Calculated properties

Calculations on hexagonal HfFe4B (P6/mmm, hexagonal) with DFT-r2SCAN yield a formation energy of -0.18 eV/atom.